Computed values

At the DFT (r2SCAN) level, Rh3Ca (C2/m) shows a states at the Fermi level of 1.07 per eV per atom.
According to r2SCAN shifted to the HSE06 gap, InCuTeO6 (P42nm) has a refractive index at long wavelengths of 2.47, an electronic permittivity of 6.08, a refractive index at 589 nm of 3.03, a birefringence at long wavelengths of 0.031, a birefringence at 589 nm of 0.152 and an onset of direct absorption at 1 per μm of 2.27 eV.
At the r2SCAN+U level, Co2K3F7 (C2) shows a shear modulus of 28.5 GPa, a Young's modulus of 74.3 GPa, a Poisson ratio of 0.30, a density of 3.50 g/cm³, a hydrostatic bulk modulus of 62.2 GPa and a universal anisotropy index of 0.43.
According to DFT (r2SCAN), Fe3Mo2B2 (Cmmm) has a volume of 11.1 Å³/atom.
According to r2SCAN+rVV10, Ag2K3Br7 (I4/mmm) has a plasma frequency of 2.42 eV, a rms Fermi velocity of 6.35 ×10⁵ m/s, a resistivity times mean free path of 53.6 ×10⁻¹⁶ Ω m², a lowest plasma frequency of 0.31 eV, a highest plasma frequency of 2.96 eV and a resistivity times mean free path along best axis of 35.9 ×10⁻¹⁶ Ω m².
According to r2SCAN+rVV10, MnMg3Se4 (P-43m) has a net moment of 0.00 μB/atom.
According to r2SCAN+rVV10 shifted to the HSE06 gap, CH8N3O4PS (C2/c) has a refractive index at long wavelengths of 1.68, an electronic permittivity of 2.81, a refractive index at 589 nm of 1.70, a birefringence at long wavelengths of 0.043, a birefringence at 589 nm of 0.043 and a Abbe number of 38.
At the r2SCAN+rVV10 shifted to the HSE06 gap level, ordered Cs1.5Na0.5NpTe3 (C2/m) shows a refractive index at 589 nm (at 25° from c) of 2.57, a refractive index at 589 nm (at 15° from b) of 3.03 and a refractive index at 589 nm (at 12° from a) of 3.13.
According to DFT (r2SCAN), Pd2Sc (C2/m) has a colour CIELAB (L*) of 75, a colour CIELAB (a*) of 1, a colour CIELAB (b*) of 1 and a colour CIELAB (C*) of 2.
At the DFT (r2SCAN) level, Ga2Ni6Ho3 (Im-3m) shows an interband ε2 (0.5 eV) of 94, an interband ε2 (0.75 eV) of 66, an interband ε2 (1 eV) of 35, an interband ε2 (1.25 eV) of 26, an interband ε2 (1.5 eV) of 28 and an interband ε2 (2 eV) of 26.
According to DFT (r2SCAN), Sn4PtRh3 (Pm) (remark: metallic, and in good metals electrons carry most of the heat) has a bulk over shear modulus of 2.62, a longitudinal sound speed of 4.23 km/s, a transverse sound speed of 2.13 km/s, a mean sound speed of 2.39 km/s, a Debye temperature of 266 K and a minimum lattice thermal conductivity of 0.66 W/(m K).
According to DFT (r2SCAN), α′-calcium borohydride (I-42d) has a mean Bader basin volume (Ca) of 13.6 Å³, a mean Bader basin volume (B) of 4.1 Å³ and a mean Bader basin volume (H) of 10.0 Å³.
According to DFT (r2SCAN), Pd4LaAs3 (P4/mmm) has an electrons per atom (filled shells, As 4s) of 1.6, a band centre from the Fermi level (filled shells, As 4s) of -11.85 eV, an electrons per atom (filled shells, As 4p) of 3.5 and a band centre from the Fermi level (filled shells, As 4p) of -4.33 eV.
At the DFT (r2SCAN) level, GaAgGeO4 (I-4) shows a quadrupole coupling size (O) of 5.66 MHz and a highest NQR line (O) of 1.55 MHz.
According to DFT (r2SCAN), Mn2C (Pbcn) has a resistivity times mean free path along worst axis of 19.7 ×10⁻¹⁶ Ω m² and a spin polarisation of current of 32 %.
At the r2SCAN+rVV10 level, GaPoI (Pnnm) shows a field gradient Vzz (Ga) of -1.63 ×10²¹ V/m², a field gradient's asymmetry (Ga) of 0.10, a quadrupole coupling size (Ga) of 6.73 MHz, a highest NQR line (Ga) of 3.37 MHz, a field gradient Vzz (Po) of -32.9 ×10²¹ V/m² and a field gradient's asymmetry (Po) of 0.36.
At the DFT (r2SCAN) level, Pd9ZrCa2 (P4/mmm) shows a volume of 16.7 Å³/atom.
At the DFT (r2SCAN) level, GaCo3 (Pmmn) shows a shear modulus of 59.7 GPa, a Young's modulus of 162 GPa, a Poisson ratio of 0.36, a density of 9.01 g/cm³, a hydrostatic bulk modulus of 191 GPa and a universal anisotropy index of 1.0.
At the DFT (r2SCAN) level, IrRuNiTi (Pmmm) shows a states at the Fermi level per eV per atom of its element (Ti 3d) of 0.51, a states at the Fermi level per eV per atom of its element (Ni 3d) of 0.47, a states at the Fermi level per eV per atom of its element (Ru 4d) of 1.13 and a states at the Fermi level per eV per atom of its element (Ir 5d) of 0.55.
At the DFT (r2SCAN) level, Au7Sr2Ge (P-4m2) shows a nearest neighbours (Au–Au) of 2.67 Å, a nearest neighbours (Au–Ge) of 2.76 Å and a nearest neighbours (Sr–Au) of 3.25 Å.
At the r2SCAN + SOC level, C6H14N4O6Zn (P-1) shows a valence spin splitting of 0.00 meV, a valence spin splitting coefficient α of 0.00 eV Å, a conduction spin splitting of 0.00 meV and a conduction spin splitting coefficient α of 0.00 eV Å.
According to DFT (r2SCAN), In6Pd4Ca (I-42m) has a colour CIELAB (L*) of 81, a colour CIELAB (a*) of -3, a colour CIELAB (b*) of -1 and a colour CIELAB (C*) of 3.
According to r2SCAN+rVV10, Sr2SnBi2 (P4/mbm) has a plasma frequency of 4.00 eV, a rms Fermi velocity of 6.15 ×10⁵ m/s, a resistivity times mean free path of 21.0 ×10⁻¹⁶ Ω m², a lowest plasma frequency of 3.55 eV, a highest plasma frequency of 4.21 eV and a resistivity times mean free path along best axis of 19.1 ×10⁻¹⁶ Ω m².
At the DFT (r2SCAN) level, IrCa2LiO6 (P21/c) shows an energy of formation of -2.01 eV/atom.